DFT results

Task: estimate the LDA + Landauer transport result for the Co-doped Σ3 (112)[1-10] symmetric tilt grain boundary of fcc Rh (taking the place of rhodium atoms, 2.83 solute atoms per square nanometre) (remark: the same calculation in r2SCAN missed its lab check on pure metals' clean boundaries; the functionals differ widely on the added resistance; what a magnetic solute adds depends strongly on the functional; may not be converged).
Answer: specific resistance of one spin channel alone (spin up) 0.819 fΩ m² and specific resistance of one spin channel alone (spin down) 0.845 fΩ m²

Task: estimate the LDA + Landauer transport result for Co substituting for Al at the Σ11 (113)[1-10] symmetric tilt grain boundary in L12 Al3Sc (0.9 solute atoms per nm²) (remark: the same calculation in r2SCAN missed its lab check on pure metals' clean boundaries; the solute hardly binds there; the solute's site lies off the boundary plane; what a magnetic solute adds depends strongly on the functional; the functionals differ on the solute's moment; may not be converged; its magnetic state is unsure).
Answer: specific resistance of one spin channel alone (spin up) 3.66 fΩ m² and specific resistance of one spin channel alone (spin down) 3.66 fΩ m²

Q: What does PBEsol + Landauer transport give for Mn substituting for Ru at the Σ9 (221)[1-10] symmetric tilt grain boundary in CsCl-type RuAl (3.75 solute atoms per nm²) (remark: the same calculation in r2SCAN missed its lab check on pure metals' clean boundaries; what a magnetic solute adds depends strongly on the functional; may not be converged)?
A: The specific resistance of one spin channel alone (spin up) is 2.38 fΩ m² and the specific resistance of one spin channel alone (spin down) is 2.48 fΩ m².